Calculated properties

| compound | system | method | remark | elastic constant C<sub>44</sub> [GPa] | elastic constant C<sub>55</sub> [GPa] | elastic constant C<sub>66</sub> [GPa] |
|---|---|---|---|---|---|---|
| titanium-doped HfO<sub>2</sub> in the polar Pca2_1 phase, Ti on 6.25% of cation sites | (001) film, -2% biaxial strain, Hf<sub>30</sub>Ti<sub>2</sub>O<sub>64</sub> SQS cell, single domain, axis 1 = long axis, axis 3 ∥ P (fluorite reference) | r2SCAN+rVV10 | not checked against measurements | 101 | 109 | 159 |
| Pca2₁ HfO<sub>2</sub> with Zr on 75% of cation sites, the dopants filling neighbouring cation planes one after another along a | cell and ions relaxed to zero stress, Zr<sub>24</sub>Hf<sub>8</sub>O<sub>64</sub> cell, single-domain state, 1 along the long axis, 3 along P measured from the fluorite phase | DFT (LDA) | not checked against measurements | 90 | 96 | 135 |
| cerium-doped Hf<sub>0.5</sub>Zr<sub>0.5</sub>O<sub>2</sub> in the polar Pca2_1 phase, Ce on 6.25% of cation sites | (001) film, +3% biaxial strain, Hf<sub>15</sub>Zr<sub>15</sub>Ce<sub>2</sub>O<sub>64</sub> SQS cell, single domain, axis 1 = long axis, axis 3 ∥ P (fluorite reference) | DFT (r2SCAN) | not checked against measurements | 76 | 22 | 72 |
| vacancy-compensated Ga-doped Pca2₁ ZrO<sub>2</sub>, Ga on 6.25% of cation sites and vacancies on 1.56% of O sites | (111) film, +1% biaxial strain, Zr<sub>30</sub>Ga<sub>2</sub>O<sub>63</sub> SQS cell, single domain, axis 1 = long axis, axis 3 ∥ P (fluorite reference) | DFT (r2SCAN) | not checked against measurements | 69 | 49 | 88 |
| vacancy-compensated Cd-doped Pca2₁ ZrO<sub>2</sub>, Cd on 6.25% of cation sites and vacancies on 3.12% of O sites | 0 GPa, Zr<sub>30</sub>Cd<sub>2</sub>O<sub>62</sub> quasirandom supercell, single configuration, single domain, 1-axis on the long axis, 3-axis on the polarization vector as defined from cubic fluorite | DFT (LDA) | not checked against measurements | 74 | 77 | 106 |
| vacancy-compensated Sr-doped Pca2₁ Hf<sub>0.5</sub>Zr<sub>0.5</sub>O<sub>2</sub>, Sr on 3.12% of cation sites and vacancies on 1.56% of O sites | (111) film, +2% biaxial strain, Zr<sub>16</sub>Hf<sub>15</sub>SrO<sub>63</sub> SQS cell, single domain, axis 1 = long axis, axis 3 ∥ P (fluorite reference) | DFT (PBEsol) | not checked against measurements | 75 | 62 | 96 |
| polar orthorhombic (Pca21) Hf0.5Zr0.5O2 with La on 6.25% of the cation sites and compensating vacancies on 1.56% of the O sites | (111) film at +3% biaxial strain, one quasi-random Hf15Zr15La2O63 cell, single domain, axis 1 the long one and 3 along the polarization as counted from fluorite | r2SCAN+rVV10 | not checked against measurements | 64 | 32 | 68 |
| polar orthorhombic (space group No. 29) ZrO<sub>2</sub> co-substituted with Y (3.12% of cation sites) and Sc (3.12% of cation sites) plus compensating O-site vacancies (1.56% of O sites) | 0 GPa, Zr<sub>30</sub>YScO<sub>63</sub> quasirandom supercell, single configuration, single domain, 1-axis on the long axis, 3-axis on the polarization vector as defined from cubic fluorite | hybrid DFT (HSE06) | not checked against measurements | 83 | 74 | 110 |
| Al/W co-substituted Pca2₁ Hf<sub>0.5</sub>Zr<sub>0.5</sub>O<sub>2</sub> (Al on 12.5% of cation sites, W on 6.25% of cation sites) | 0 GPa, Hf<sub>13</sub>Zr<sub>13</sub>Al<sub>4</sub>W<sub>2</sub>O<sub>64</sub> quasirandom supercell, single configuration, single domain, 1-axis on the long axis, 3-axis on the polarization vector as defined from cubic fluorite | DFT (PBEsol) | not checked against measurements | 65 | 40 | 89 |
| polar orthorhombic (Pca21) ZrO2 with Yb on 12.5% of the cation sites and compensating vacancies on 3.12% of the O sites | stress-free, one quasi-random Zr28Yb4O62 cell, single domain, axis 1 the long one and 3 along the polarization as counted from fluorite | r2SCAN+rVV10 | not checked against measurements | 32 | 57 | 89 |
| vacancy-compensated Be-doped Pca2₁ HfO<sub>2</sub>, Be on 3.12% of cation sites and vacancies on 1.56% of O sites | (001) film, -2% biaxial strain, Hf<sub>31</sub>BeO<sub>63</sub> SQS cell, single domain, axis 1 = long axis, axis 3 ∥ P (fluorite reference) | r2SCAN+rVV10 | not checked against measurements | 96 | 101 | 145 |
| vacancy-compensated Ca-doped Pca2₁ Hf<sub>0.5</sub>Zr<sub>0.5</sub>O<sub>2</sub>, Ca on 6.25% of cation sites and vacancies on 3.12% of O sites | 0 GPa, Hf<sub>15</sub>Zr<sub>15</sub>Ca<sub>2</sub>O<sub>62</sub> quasirandom supercell, single configuration, single domain, 1-axis on the long axis, 3-axis on the polarization vector as defined from cubic fluorite | hybrid DFT (HSE06) | not checked against measurements | 85 | 71 | 104 |
| vacancy-compensated Nd-doped Pca2₁ HfO<sub>2</sub>, Nd on 6.25% of cation sites and vacancies on 1.56% of O sites | (111) film, -2% biaxial strain, Hf<sub>30</sub>Nd<sub>2</sub>O<sub>63</sub> SQS cell, single domain, axis 1 = long axis, axis 3 ∥ P (fluorite reference) | DFT (PBEsol) | not checked against measurements | 84 | 79 | 115 |
| tin-doped Hf<sub>0.5</sub>Zr<sub>0.5</sub>O<sub>2</sub> in the polar Pca2_1 phase, Sn on 6.25% of cation sites | (001) film, -2% biaxial strain, Hf<sub>15</sub>Zr<sub>15</sub>Sn<sub>2</sub>O<sub>64</sub> SQS cell, single domain, axis 1 = long axis, axis 3 ∥ P (fluorite reference) | DFT (LDA) | not checked against measurements | 95 | 104 | 152 |
| polar orthorhombic (space group No. 29) ZrO<sub>2</sub> co-substituted with La (12.5% of cation sites) and Ti (6.25% of cation sites) plus compensating O-site vacancies (3.12% of O sites) | 0 GPa, Zr<sub>26</sub>La<sub>4</sub>Ti<sub>2</sub>O<sub>62</sub> quasirandom supercell, single configuration, single domain, 1-axis on the long axis, 3-axis on the polarization vector as defined from cubic fluorite | hybrid DFT (HSE06) | not checked against measurements; the polar phase is strongly distorted | 34 | 49 | 62 |
| vacancy-compensated Sc-doped Pca2₁ Hf<sub>0.75</sub>Zr<sub>0.25</sub>O<sub>2</sub>, Sc on 6.25% of cation sites and vacancies on 1.56% of O sites | 0 GPa, Hf<sub>23</sub>Zr<sub>7</sub>Sc<sub>2</sub>O<sub>63</sub> quasirandom supercell, single configuration, single domain, 1-axis on the long axis, 3-axis on the polarization vector as defined from cubic fluorite | DFT (PBEsol) | not checked against measurements | 82 | 83 | 119 |
| ZrO<sub>2</sub> in the polar orthorhombic Pca2_1 structure doped with Si at 3.12% of cation sites and containing uncompensated O vacancies at 3.12% of O sites | 0 GPa, Zr<sub>31</sub>SiO<sub>62</sub> quasirandom supercell, single configuration, single domain, 1-axis on the long axis, 3-axis on the polarization vector as defined from cubic fluorite | DFT (PBEsol) | not checked against measurements | 80 | 76 | 111 |
| polar orthorhombic (space group No. 29) HfO<sub>2</sub> co-substituted with La (3.12% of cation sites) and Al (3.12% of cation sites) plus compensating O-site vacancies (1.56% of O sites) | 0 GPa, Hf<sub>30</sub>LaAlO<sub>63</sub> quasirandom supercell, single configuration, single domain, 1-axis on the long axis, 3-axis on the polarization vector as defined from cubic fluorite | r2SCAN+rVV10 | not checked against measurements | 95 | 91 | 127 |
| o-ZrO<sub>2</sub> (Pca21) with 6.25 cation % Sr filled layer by layer into adjacent cation planes stacked along [001] and compensating vacancies at 3.12% of the O positions | cell and ions relaxed to zero stress, Zr<sub>30</sub>Sr<sub>2</sub>O<sub>62</sub> cell, single-domain state, 1 along the long axis, 3 along P measured from the fluorite phase | DFT (r2SCAN) | not checked against measurements | 72 | 63 | 92 |
| vacancy-compensated La-doped Pca2₁ HfO<sub>2</sub>, La on 6.25% of cation sites and vacancies on 1.56% of O sites | (001) film, -3% biaxial strain, Hf<sub>30</sub>La<sub>2</sub>O<sub>63</sub> SQS cell, single domain, axis 1 = long axis, axis 3 ∥ P (fluorite reference) | DFT (r2SCAN) | not checked against measurements | 93 | 95 | 140 |
| vacancy-compensated Mg-doped Pca2₁ ZrO<sub>2</sub>, Mg on 3.12% of cation sites and vacancies on 1.56% of O sites | (111) film, +3% biaxial strain, Zr<sub>31</sub>MgO<sub>63</sub> SQS cell, single domain, axis 1 = long axis, axis 3 ∥ P (fluorite reference) | DFT (PBEsol) | not checked against measurements; the polar phase is strongly distorted | 57 | 31 | 36 |
| Pca2₁ HfO<sub>2</sub> with Zr on 50% of cation sites, the dopants filling neighbouring cation planes one after another along a | cell and ions relaxed to zero stress, Hf<sub>16</sub>Zr<sub>16</sub>O<sub>64</sub> cell, single-domain state, 1 along the long axis, 3 along P measured from the fluorite phase | hybrid DFT (HSE06) | not checked against measurements | 95 | 88 | 130 |
| polar orthorhombic (Pca21) ZrO2 with In on 6.25% of the cation sites and compensating vacancies on 1.56% of the O sites | (001) film at 0% biaxial strain, one quasi-random Zr30In2O63 cell, single domain, axis 1 the long one and 3 along the polarization as counted from fluorite | r2SCAN+rVV10 | not checked against measurements | 82 | 79 | 112 |
| polar Pca2₁ orthorhombic HfO<sub>2</sub> | (011)-oriented film, ε = +3% (biaxial), monodomain, x1 along the long cell axis, x3 along P referenced to fluorite | DFT (r2SCAN) | not checked against measurements | 88 | 40 | 104 |